DFT results

1. akimotoite (magnesium metasilicate), Cr_{Mg}, 1-in-8 replacement: PBEsol energy of substitution 4.1 eV
2. TaMnNi14 (space group P4/mmm), neutral N interstitial, 32-atom cell, from the pure elements: PBEsol E_form 0.2 eV
3. CuAlSSe (space group Cc, #9), As_{S}, 1-in-10 replacement: HSE06 (remark: doubtful: it includes the strain energy of another functional's geometry) energy of substitution 2.5 eV
4. 4H-silicon carbide, W_{Si} (site 1 of 2), 1-in-16 replacement: r²SCAN+rVV10 energy of substitution 4.8 eV
5. Y4HfN5 (space group I4/m, #87), (1 1 0) slab, t_film = 21.3 Å: PBEsol density of states N(E) averaged over approximately EF ± 0.2 eV 0.162 states/eV per atom
6. Ni5Ge, (100) film, approximately 11 Å thick, with Pd on the outermost Ni sites: HISS (remark: doubtful) vacuum work function 4.4 eV
7. Sc2Ir5P2 (space group P4/mmm), Pt substituting for Ir (14-fold site), 1 in 20: r²SCAN+SOC (remark: doubtful: it includes the strain energy of another functional's geometry) energy of substitution -0.6 eV
8. MgHfCu4 (space group F-43m, #216), Co_{Cu}, 1-in-16 replacement: r2SCAN lattice parameter a 6.957 Å, average distance from the dopant site to its 6 nearest neighbors 2.462 Å, volume change per atom -0.702 %
9. HfNb2WN2 (space group P4mm, #99), W_{Hf}^×, 24 atoms per supercell, pure elements as reference: PBEsol E_form 2.0 eV
10. Pd4AuIn (space group C2/m): PBEsol (remark: without LO-TO splitting) highest phonon wavenumber at q = 0 (without LO–TO splitting) 202 cm⁻¹
11. AuAg2In (space group I4/mmm, #139): PET-OMat-S (machine-learned potential) Hill-averaged shear modulus GH 19.89 GPa, VRH-averaged elastic modulus E 55.40 GPa, C11 100.1 GPa, C12 89.28 GPa, C13 70.38 GPa, C33 111.2 GPa
12. tetragonal germanium(IV) sulfide (space group I-42d, #122), H_{i}^×, 30-atom host supercell, Ge-rich regime: PBEsol E_form 1.2 eV
13. Mg5CrSi6O18 (space group Imm2), close pair: SevenNet-0 (machine-learned potential) defect pairing energy (negative when pairing is favourable) 0.440 eV
14. AgTeI (space group C2/m): r2SCAN directionally averaged hole effective mass (harmonic mean) 1.883 m_0
15. Sc4SiAsS2 (space group P2/m, #10), As_{S}^× (site 2 of 2), 32 atoms per supercell, pure elements as reference: LDA (remark: doubtful: it includes the strain energy of another functional's geometry) E_form 1.3 eV
16. chalcopyrite silver aluminium selenide, P_{Al}, 1-in-8 replacement: optPBE-vdW energy of substitution 3.5 eV
17. bismuth oxyselenide (space group I4/mmm, #139), Ag_{Bi}, 1-in-10 replacement: DD-RSH-CAM theoretical largest Eg near the Fermi energy 0.816 eV, theoretical electronic gap between occupied and empty levels 0.509 eV
18. InGa3BP5 (space group R3m): PBEsol theoretical electronic gap between occupied and empty levels 0.135 eV
19. CaSb3 (space group C2/m, #12), Sb_{i}^×, 32-atom host supercell, Sb-rich regime: rMS-RPBEl (remark: doubtful: it includes the strain energy of another functional's geometry) E_form 1.4 eV
20. In3Te4 (space group R-3m, #166), Pb_{In} (site 1 of 2), 1-in-12 replacement: r2SCAN (remark: doubtful: it includes the strain energy of another functional's geometry) energy of substitution 0.1 eV
21. Co2GaGe (space group Fm-3m, #225), (1 1 0) slab, t_film = 4.0 Å: PBEsol density of states N(E) averaged over approximately EF ± 0.2 eV 1.169 states/eV per atom, near-EF spin polarization -23.68 %
22. CsZnCd3PAs2 (space group Fmmm, #69): HSE06 theoretical energy band gap 0.9 eV
23. MgAlGaHfO6 (space group R3): HSE06 heat of formation -2.9 eV per atom
24. InGa3As3Sb (space group P3m1), Ge substituting for Ga (next to 1 As and 3 Sb), 1 in 12: HSE06 theoretical largest Eg near the Fermi energy 0.243 eV, theoretical electronic gap between occupied and empty levels 0.000 eV